DFT results

formula  space group  case  method  remark  me* [mₑ]
NaCl3  No. 166  +1% [1-100] uniaxial strain, lateral dimensions fixed  PBEsol  -  0.73
TiZnCdSe4  No. 82  -  PBEsol  -  0.65
AuCs5Cl4  No. 12  -  WC  doubtful  0.95
SnIrMnTi  No. 216  -  optB88-vdW+SOC  doubtful: the gap is so narrow that the bands may be inverted  1.55
C18H8N4O2  No. 12  pressure: 4 GPa  vdW-DF3-opt2  doubtful  1.13
InBiCa2S5  No. 36  pressure: 2 GPa  r²SCAN  -  0.31
Zn5MgS4Se2  No. 156  pressure: 4 GPa  r2SCAN+D4  -  0.19
AlAgSiTe2Se2  No. 1  -  PBEsol  -  0.61
GaY3O6  No. 36  pressure: 2.5 GPa  r²SCAN  -  0.49
K2NiF4-type Ca2GeO4  -  -  TASK  -  0.49
La2FeRhO6  R-3  -  PBEsol  -  0.76
C8H19AlCl2N2  No. 4  -  rVV10  -  1.10
monoclinic ZrO2  P21/c  +2.25% shear strain between [100] and [010]  HLE17  -  1.87
KInMo2O8  P-3m1  -  PBEsol  -  2.74
KAsS3  No. 71  -  mBEEF  -  1.19
TiCu2F6  No. 162  -  r²SCAN  doubtful  3.97